DFT results

- LiCaCl3 (R3c), Y substituting for Ca, 1 in 6: PBE0-1/3 calculated maximum gap around the Fermi energy 5.932 eV, calculated E_LUMO − E_HOMO 2.527 eV, total magnetization of the cell 1 μ_B, largest atomic spin magnetic moment 0.538 μ_B
- SrCuO2 (Cmcm), Ge substituting for Cu, 1 in 8: SG4 DOS within ~0.4 eV of E_F 0.198 states/eV per atom
- Zr4AgZn intermetallic (P4/mmm, No. 123), (1 1 0) slab, film 4.6 angstroms in thickness: BEEF-vdW work function φ 4.10 eV
- barium gallium oxide (BaGa4O7) (P63/m, No. 176): DFT (PBEsol) static ε_r 12.0